First-principles data

r2SCAN on r2SCAN+rVV10 geometries predicts that a surface Al atom (bonded to 3 O, and to Cl of the adsorbate; 0.2 Å below the adsorbate-free surface's top heavy atom) beside reacted TiCl4 (split into Cl3Ti (on Al and O) and Cl (on Al)) on clean amorphous Al2O3 surface (areal coverage of 0.90 per square nanometer) (remark: one small patch, and a learned potential made the glass; other products may be lower) has a Bader charge on Al in the ground state of 2.46 e and a final-state Bader charge of Al, including the core-hole charge of 2.87 e.